Computed values

We ran r2SCAN+rVV10 on orthorhombic SrCsAs (Pnma) and found that its b-axis hole effective mass is 2.4 m_0, its a-axis hole mass m_h,a is 4.0 m_0 and its m*_h,∥c is 5.7 m_0.
We ran DFT-r2SCAN on tetragonal Pt3TcLa2Si4 (P-4m2) and found that its reflectivity at 450 nm is 46 %, its reflectivity at 550 nm is 49 %, its reflectivity at 633 nm is 54 % and its reflectivity at 650 nm is 53 %.